1. (112̄0)-oriented AlGaN₂ surface (space group R3̄m, No. 166), 8.8 Å slab: PET-OMat-S (machine-learned potential) E_surf 2.24 J m⁻²
2. (001)-oriented NiCoSi₂ surface (space group P2₁, No. 4), 4.5 Å slab: PBE E_surf 1.30 J m⁻²
3. TiSiC2 (space group P3m1), (11-20) surface, 4.8 Å film: MACE-MPA-0 (machine-learned potential) E_surf 1.95 J m⁻²
4. (112̄0)-oriented Al₂PAs surface (space group R3m, No. 160), 9.9 Å slab: PW91 (remark: doubtful: it includes the strain energy of another functional's geometry) E_surf 0.80 J m⁻²